DFT results

Formula  Symmetry  Case  Theory  Remark  Result
Cd3SnSe2Te2  P4mm  -  PBEsol  -  density of states within about 0.2 eV of the Fermi energy 0.265 states/eV per atom
CoIrCuZn  F-43m  -  PBEsol  -  density of states within about 0.2 eV of the Fermi energy 0.700 states/eV per atom; avg. Fermi velocity vF 3.199 10⁵ m/s; spin polarization around the Fermi energy -55.84 %; highest spin moment of any atom 1.681 Bohr magnetons
Ti3AuIn2  P4/mmm  +1.5% biaxial strain in the (001) plane  PBEsol  -  density of states within about 0.2 eV of the Fermi energy 0.897 states/eV per atom; strain energy Es 3.920 meV/atom; mean biaxial stress (tension positive) 2.396 GPa
Sr2ErPt4Ga3  P-4m2  -  PBEsol  -  density of states within about 0.2 eV of the Fermi energy 1.017 states/eV per atom; spin polarization around the Fermi energy -50.24 %; highest spin moment of any atom 2.556 Bohr magnetons
Au4TeSe5  I4/m  -  r2SCAN  -  density of states within about 0.2 eV of the Fermi energy 0.407 states/eV per atom
PtPd6Cu  P4/mmm  -  r2SCAN  -  density of states within about 0.2 eV of the Fermi energy 1.632 states/eV per atom
TiCuGa2  Cmcm  -  HSE06  -  density of states within about 0.2 eV of the Fermi energy 0.423 states/eV per atom
SrBiF6  R-3m  at a pressure of 8 GPa  r2SCAN  -  density of states within about 0.2 eV of the Fermi energy 0.333 states/eV per atom
CeIrAl4Ga2  P4/mmm  on the lattice of CeIrAl4Si2  rVV10  doubtful: a missing or small moment may come from starting with too little spin, or none  density of states within about 0.2 eV of the Fermi energy 0.797 states/eV per atom
Ti4NiAg  P4/mmm  (110) biaxial strain, ε = +2%  LDA  -  density of states within about 0.2 eV of the Fermi energy 0.766 states/eV per atom
CuMo7  P4/mmm  -  MS0  -  density of states within about 0.2 eV of the Fermi energy 0.845 states/eV per atom
ordered Sn0.6Si0.4  R-3m  -  optPBE-vdW  -  density of states within about 0.2 eV of the Fermi energy 0.059 states/eV per atom
Ni7AlGe2  I4/mmm  on the lattice of Pt7AlGe2  LDA  -  density of states within about 0.2 eV of the Fermi energy 0.785 states/eV per atom
Ca8Co  Fm-3m  ε_[110] = +0.75%, uniaxial  GAM  doubtful  density of states within about 0.2 eV of the Fermi energy 0.928 states/eV per atom
Hf6VSb2  P-62m  sheared by +3.6% between the [1-100] and [0001] axes  PBEsol  -  density of states within about 0.2 eV of the Fermi energy 0.761 states/eV per atom; strain energy Es 6.967 meV/atom; tangential stress 3.007 GPa
TiPtTe4  P2/m  at a pressure of 1.5 GPa  rev-vdW-DF2  -  density of states within about 0.2 eV of the Fermi energy 0.641 states/eV per atom